DFT results

compound, case, method, Si-Cl distance at the transition state (a bond that the reaction forms) [Å], H-H distance at the transition state (a bond that the reaction forms) [Å], chlorine–hydrogen separation in the transition state for the bond that breaks [angstrom], silicon–hydrogen separation in the transition state for the bond that breaks [angstrom], lower limit on the imaginary-mode frequency ν_i at the saddle point [1/cm]
β-Si₃N₄(0001) with 6.0 Si-H and 6.0 NH per nm², "etch step (*N)2(*NH)SiH + HCl(g) → (*N)2(*NH)SiCl + H2(g) (HCl replacing H), supercell cross-section 1.50 nm²", r2SCAN+rVV10, 2.63, 0.86, 1.79, 1.74, 533